Computed values

single W atom adsorbed on the Al(111) surface at a biaxial tensile strain of 1.5% / r2SCAN+rVV10 / energy change on exchange with a surface atom -2.675 eV